First-principles data

[LAK on r2SCAN geometries] amorphous oxide of In and Ga in the atomic ratio 1:5, Ga atom (bonded to 5 O; 3.17 Å from the defect) at an O vacancy holding one H (charge -1; as H on metal; the missing O was bonded to 1 In and 2 Ga; nearest metals Ga at 1.6 Å, In at 1.7 Å, Ga at 2.2 Å, Ga at 3.3 Å and In at 3.4 Å) (remark: such values missed their lab check; a learned potential made the glass; metals trap two of the electrons, and in HSE06 such forms are almost never as stable as charge +1; includes a lasting rearrangement of the glass): nuclear quadrupole coupling constant C_Q of ⁷¹Ga = 9.7 MHz
[HSE06-D3(BJ)//r2SCAN+rVV10 with a ωB97M-V cluster correction] β-Si3N4(0001) with 6.0 NH2 and 6.0 NH per nm², reaction N-Zr(NMe2)3* + NH3 + NH3 → N-Zr(NH2)(NMe2)2* + HNMe2 + NH3 (co-reactant's ligand exchange; following N-H* + Zr(NMe2)4 → N-Zr(NMe2)3* + HNMe2; the grafted Zr is bonded to one NH and one NH2 of the surface), 1.50 nm² cell (remark: not checked against measurements): E_rxn (non-interacting reactants to non-interacting products) = 0.20 eV, energy of the adsorbed products relative to the separated reactants, prior to desorption = -0.68 eV, desorption energy of both gaseous products = 0.88 eV
[HSE] low quartz (silicon dioxide), Ge_Si-Liᵢ complex, charge 0, spin 1/2, about C1 symmetry, nucleus: Ge with 4 O at 1.78 to 2.01 Å, part of the defect and with the most spin (remark: this charge is never the stable one; the isotropic part lacks core polarization): isotropic ⁷³Ge hyperfine constant = -823 MHz, anisotropic ⁷³Ge hyperfine coupling constant b (A∥ = a + 2b) = -13.1 MHz
[r2SCAN+rVV10] pristine (10-10)-oriented slab of wurtzite-phase ZnO, surface O atom (bonded to H and 3 Zn; level with the adsorbate-free surface's top heavy atom) beside reacted HCOOH (split into CHO2 (on Zn) and H (on O)), surface coverage 0.75 nm⁻² (remark: other products may be lower): length of the O–H bond = 0.96 Å, minimum O–Zn bond length = 2.02 Å, d_max(O–Zn) = 2.07 Å
[r²SCAN] interstitial O in amorphous In2O3, at a site where it rests at charge 0 as a peroxide ion, with O bonded to In at 2.16 Å, In at 2.22 Å, and O bonded to In at 2.11 Å, In at 2.33 Å, In at 2.53 Å, Fermi level at the conduction band minimum, against ½O2 (remark: a learned potential made the glass; not checked against measurements, and a related check on crystals missed; a single hole may be bound too weakly; one site in one model): formation energy in charge state -1 = 0.19 eV
[dielectric-dependent r2SCAN hybrid on r2SCAN geometries] SiC in P63mc, In on Si's site at the C core of the Frank partial of vacancy type, 4H polytype, Burgers vector 1/4[0001], line along ⟨11-20⟩, fault plane (0001), lowest core structure found, one defect per 12.3 Å of line (remark: the same calculation in r2SCAN missed its lab check in Si): dislocation binding energy of the defect with charge -1, positive if attractive = 1.80 eV
[HSE] ordered Mg₀.₇₅Cd₀.₂₅Te in #215, vanadium at the Cd position, alloy with an ordered atomic arrangement (remark: this method missed its lab check): most positive thermodynamically stable charge state = 1 e, lowest stable charge state = 0.00 e
[LDA on r2SCAN+rVV10 geometries] slab of hexagonal wurtzite AlN(0001) in contact on both sides with the (0001) surface of short-circuited ruthenium electrodes, 8 cation planes thick, hcp Ru strained to fit the film, abrupt single-domain model, with 1 N added for each outermost cation at its top interface, polarized away from the top interface (remark: not checked against measurements; includes any change in the interface's reconstruction): energy relative to the stoichiometric interface (N₂ reference at 0 K, uncorrected) = 0.25 eV per N added
[harmonic transition-state theory on RPBE//rev-vdW-DF2] splitting of surface-bound O₃ into surface-bound O₂ and O on the iridium (111) surface already carrying 1.2 ethylcyclopentadienyl ligands per square nanometer, supercell area of 1.61 nm² (remark: an adsorbed state may be short-lived; it may split as it lands; no saddle, as the path falls straight to the products): log10 of the rate constant of the forward reaction in s⁻¹ at 200 °C = 11.8, log10 of the rate constant of the forward reaction in s⁻¹ at 300 °C = 11.9, log10 of the rate constant of the forward reaction in s⁻¹ at 400 °C = 12.0
[r2SCAN+rVV10] H-terminated Si(110) (one H per surface Si atom), band of the bend of SiH bonded to three Si (8 modes per cell) at the reacting site after the step Si-H* + MoO2Cl2 → Si-MoO2Cl* + HCl, 1.3 nm² surface cell (remark: not checked against measurements; the product may have lower forms): surface-normal component of the infrared intensity per cell = 4.1 km/mol
[PBEsol (partly with r2SCAN force constants) + T-matrix and Boltzmann transport] α-Al2O3 in R-3c, interstitial Fe, charge +1, 3 unpaired electrons, no free-carrier scattering, 1e20 defects/cm³, averaged over directions (remark: the same calculation in r2SCAN missed its lab check on dopants that give free carriers; the defect's scattering is probably a little low; leaves out scattering by the defect's spin or reorientation; sensitive to a small gap between the defect's levels): relative decrease in lattice thermal conductivity κL at 300 K = 28 %, defect-induced thermal resistivity at 300 K = 11 m K/kW
[r²SCAN] orthorhombic Pca2_1 HfO₂:Sr (3.12% of cation sites) with compensating vacancies on 1.56% and additional uncompensated vacancies on 1.56% of the O sites, fully relaxed, single Hf₃₁SrO₆₂ SQS (remark: not checked against measurements): K_VRH = 207 GPa, isotropic aggregate shear modulus, (GV + GR)/2 = 107 GPa